DFT results

Task: estimate the r2SCAN result for tetragonal Ni<sub>2</sub>PdCu<sub>9</sub> (space group P4/mmm, No. 123).
Answer: unscreened plasma energy of free electrons 6.21 eV, plasmonic quality −ε1/ε2 at 633 nm 0.51, sunlight absorbed by an opaque piece 32 %, daylight through a 10 nm film 25 %, width of hyperbolic range 0.00 eV and mean interband ε2 from 800 to 2500 nm 31

Q: What does r2SCAN give for Sr2PtZn3Ge4 (space group P-4m2)?
A: The unscreened plasma energy of free electrons is 4.93 eV, the least unscreened plasma energy over polarisations is 3.21 eV, the lowest plasmon is 13.80 eV, the plasmonic quality −ε1/ε2 at 633 nm is 0.14, the sunlight absorbed by an opaque piece is 37 % and the daylight through a 10 nm film is 36 %.

Task: estimate the r2SCAN result for Ir₂DySi₂ (space group I4/mmm).
Answer: unscreened plasma energy of free electrons 4.51 eV, least unscreened plasma energy over polarisations 3.90 eV, sunlight absorbed by an opaque piece 47 %, daylight through a 10 nm film 32 % and mean interband ε2 from 800 to 2500 nm 23

Q: What does r2SCAN give for hexagonal GdCuSi (space group P6<sub>3</sub>/mmc, No. 194)?
A: The unscreened plasma energy of free electrons is 3.31 eV, the least unscreened plasma energy over polarisations is 2.42 eV, the lowest plasmon is 14.97 eV, the plasmonic quality −ε1/ε2 at 633 nm is 0.49, the sunlight absorbed by an opaque piece is 48 % and the daylight through a 10 nm film is 48 %.

Q: What does r²SCAN+rVV10 give for monoclinic PtIrS<sub>4</sub> (space group C2/m, No. 12)?
A: The unscreened plasma energy of free electrons is 3.53 eV, the least unscreened plasma energy over polarisations is 2.64 eV, the lowest plasmon is 22.61 eV, the sunlight absorbed by an opaque piece is 57 %, the daylight through a 10 nm film is 35 % and the width of hyperbolic range is 0.00 eV.

Q: What does r2SCAN give for Sc3RhGaAl2Sn2 (space group Amm2)?
A: The unscreened plasma energy of free electrons is 2.93 eV, the lowest plasmon is 15.01 eV, the sunlight absorbed by an opaque piece is 50 %, the daylight through a 10 nm film is 23 %, the width of hyperbolic range is 0.00 eV and the mean interband ε2 from 800 to 2500 nm is 18.

Q: What does r2SCAN give for orthorhombic Ba<sub>2</sub>InSn<sub>3</sub> (space group Fmmm, No. 69)?
A: The unscreened plasma energy of free electrons is 3.42 eV, the least unscreened plasma energy over polarisations is 1.82 eV, the lowest plasmon is 10.22 eV, the sunlight absorbed by an opaque piece is 50 %, the daylight through a 10 nm film is 32 % and the width of hyperbolic range is 0.00 eV.

Q: What does r2SCAN give for Ba2Ag3ZnSn4 (space group P-4m2)?
A: The unscreened plasma energy of free electrons is 4.73 eV, the least unscreened plasma energy over polarisations is 3.07 eV, the lowest plasmon is 10.98 eV, the sunlight absorbed by an opaque piece is 42 %, the daylight through a 10 nm film is 33 % and the width of hyperbolic range is 0.00 eV.

Q: What does r2SCAN give for TiNbMnRh (space group P4mm)?
A: The unscreened plasma energy of free electrons is 3.26 eV, the least unscreened plasma energy over polarisations is 1.13 eV, the lowest plasmon is 11.83 eV, the plasmonic quality −ε1/ε2 at 633 nm is 0.07, the sunlight absorbed by an opaque piece is 38 % and the daylight through a 10 nm film is 18 %.

Task: estimate the r2SCAN result for tetragonal TaPd<sub>2</sub>Ag (space group P4/mmm, No. 123).
Answer: unscreened plasma energy of free electrons 5.97 eV, least unscreened plasma energy over polarisations 5.55 eV, plasmonic quality −ε1/ε2 at 633 nm 0.43, sunlight absorbed by an opaque piece 35 %, daylight through a 10 nm film 29 % and width of hyperbolic range 0.00 eV

Q: What does r2SCAN give for monoclinic Ag<sub>5</sub>Au<sub>5</sub>Sn<sub>2</sub> (space group C2/m, No. 12)?
A: The unscreened plasma energy of free electrons is 6.27 eV, the least unscreened plasma energy over polarisations is 5.87 eV, the plasmonic quality −ε1/ε2 at 633 nm is 1.3, the sunlight absorbed by an opaque piece is 22 %, the daylight through a 10 nm film is 29 % and the width of hyperbolic range is 0.00 eV.

Q: What does r2SCAN give for La2CoIn (space group P4/mmm)?
A: The unscreened plasma energy of free electrons is 3.84 eV, the least unscreened plasma energy over polarisations is 3.47 eV, the lowest plasmon is 11.45 eV, the sunlight absorbed by an opaque piece is 42 %, the daylight through a 10 nm film is 19 % and the width of hyperbolic range is 0.00 eV.